r2SCAN meta-GGA predicts that tetragonal ZrVP (No. 139) has a bandwidth of hyperbolic dispersion of 0.00 eV, a chroma in the L*a*b* color space of 3, a lightness L* of 80, an a* (CIE 1976 L*a*b*) of -2, a CIELAB yellow-blue coordinate b* of 1 and a lowest plasma energy Ep over electric-field directions of 3.10 eV.
r2SCAN+D4 predicts that orthorhombic ScOF (No. 59) (remark: without LO-TO splitting) has a highest phonon wavenumber at q = 0 (without LO–TO splitting) of 622 cm-1.